We ran transition-state theory on optB88-vdW//r2SCAN+rVV10 on (1,3-cyclohexadiene)(p-cymene)ruthenium adsorbed on a full inhibitor layer of (dimethylamino)trimethylsilane (bound by SiMe3(NMe2) + H* → SiC3H9* + C2H7N; 0.7 per nm²) on methylated a-SiO$_2$ representing SiOCH, with surface densities of 2.8 nm⁻² for Si-CH$_3$ and 1.4 nm⁻² for OH (surface cell area 1.45 nm², p = 10 Pa) (remark: not checked against measurements; one patch of a glass that a learned potential made; the slab may have a lower form; with estimated vibrations) and found that its log10 of the equilibrium fractional coverage by the intact molecule, ignoring reactions (250 °C) is -5.1.
When MoF6 adsorbed on amorphous HfO2 with 6.7 OH per nm² (1.19 nm² cell, gas at 10 Pa) is calculated with transition-state theory on ωB97M-V//r2SCAN+rVV10 (remark: not checked against measurements; includes a rearrangement of the surface; one patch of a glass that a learned potential made), the log10 of the equilibrium fractional coverage by the intact molecule, ignoring reactions (250 °C) is 0.0.
We ran transition-state theory on rev-vdW-DF2//r2SCAN+rVV10 on bis(ethylcyclopentadienyl)ruthenium adsorbed on a full inhibitor layer of benzotriazole (bound by benzotriazole → C6H4N3* + ½ H2; 4.7 per nm²), less one molecule per cell, on bare Cu(111) (1.48 nm² cell, gas at 10 Pa) (remark: not checked against measurements; with estimated vibrations) and found that its log10 of the equilibrium fractional coverage by the intact molecule, ignoring reactions (250 °C) is -10.0.
When tetrakis(tert-butoxo)hafnium adsorbed on a full inhibitor layer of acetylacetone (enol) (bound by Hacac + NH2* → C5H7O2* + NH3; 3.4 per nm²) on a-Si$_3$N$_4$ with an areal density of 4.3 per nm² for NH$_2$ and 4.3 per nm² for NH (surface cell area 1.16 nm², p = 10 Pa) is calculated with transition-state theory on r2SCAN+rVV10 (remark: not checked against measurements; crowded by its periodic images; one patch of a glass that a learned potential made; the slab has a lower form; with estimated vibrations), the log10 of the equilibrium fractional coverage by the intact molecule, ignoring reactions (250 °C) is -8.2.
We ran transition-state theory on rev-vdW-DF2//r2SCAN+rVV10 on methoxo(methyl)bis(methylcyclopentadienyl)hafnium adsorbed on a full inhibitor layer of 3-hexyne (bound by hexyne → C6H9* + ½ H2; 3.2 per nm²) on bare Ru(0001) (1.57 nm² cell, gas at 10 Pa) (remark: not checked against measurements; with estimated vibrations) and found that its log10 of the equilibrium fractional coverage by the intact molecule, ignoring reactions (250 °C) is -9.6.
We ran transition-state theory on HSE06-D3(BJ)//r2SCAN+rVV10 on Mo(C6H6)2 adsorbed on a full inhibitor layer of bis(dimethylamino)dimethylsilane (bound by SiMe2(NMe2)2 + H* → SiC4H12N* + C2H7N; 1.8 per nm²) on non-crystalline Al$_2$O$_3$ with 7.2 surface OH groups per square nanometer (surface cell area 1.11 nm², p = 10 Pa) (remark: not checked against measurements; a structure isn't fully relaxed; one patch of a glass that a learned potential made; the slab has a lower form; with estimated vibrations) and found that its log10 of the equilibrium fractional coverage by the intact molecule, ignoring reactions (250 °C) is -7.0.
We ran transition-state theory on optB88-vdW//r2SCAN+rVV10 on Mo(CO)6 adsorbed on a full inhibitor layer of CF3COOH (bound by CF3COOH → C2OF3* + O* + ½ H2; 3.4 per nm²), less one molecule per cell, on clean W(110) surface (surface cell area 1.48 nm², p = 10 Pa) (remark: not checked against measurements; the adsorbed precursor has a lower state, perhaps behind a barrier; with estimated vibrations) and found that its log10 of the equilibrium fractional coverage by the intact molecule, ignoring reactions (250 °C) is -5.6.
We ran transition-state theory on optB88-vdW//r2SCAN+rVV10 on bis(ethylcyclopentadienyl)ruthenium adsorbed on a full inhibitor layer of dichlorodimethylsilane (bound by SiMe2Cl2 → SiC2H6Cl* + Cl*; 1.7 per nm²), less one molecule per cell, on bare TiN(100) slab (surface cell area 1.78 nm², p = 10 Pa) (remark: not checked against measurements; with estimated vibrations) and found that its log10 of the equilibrium fractional coverage by the intact molecule, ignoring reactions (250 °C) is -0.8.
When MoO2Cl2 adsorbed on a full inhibitor layer of C6H6 (bound by C6H6 → C6H5* + ½ H2; 2.6 per nm²) on clean Mo(110) surface (surface cell area 1.54 nm², p = 10 Pa) is calculated with transition-state theory on optB88-vdW//r2SCAN+rVV10 (remark: not checked against measurements; it binds more strongly between the inhibitors; with estimated vibrations), the log10 of the equilibrium fractional coverage by the intact molecule, ignoring reactions (400 °C) is -3.9.